N12-SX gives Hg2SiGeTe2 (Pm) (remark: doubtful: it includes the strain energy of another functional's geometry) an alloy formation enthalpy from the P3m1 parent compounds HgGeTe and HgSiTe of 2.033 meV per atom.